At the DFT-PBEsol level, F randomly substituted for Mo in cubic Mo₃Si in Pm3̄n (6.2 per 100 lattice sites, or 8% of the Mo sites) (remark: many defects may have changed form on relaxing) shows a typical spacing from one fluorine atom to the closest other fluorine atom of 2.74 angstrom, a typical d_NN(F→Si) of 2.50 angstrom, a typical d_NN(F→Mo) of 2.12 angstrom, a typical spacing from one silicon atom to the closest other silicon atom of 4.08 angstrom, a typical d_NN(Si→Mo) of 2.61 angstrom and a typical spacing from one molybdenum atom to the closest other molybdenum atom of 2.43 angstrom.